Computed values

- Ti2Rh6B [Fm-3m]: DFT-r2SCAN formation enthalpy -0.7 eV atom⁻¹
- CaZn [Pm-3m, cubic]: DFT-r2SCAN formation enthalpy -0.2 eV atom⁻¹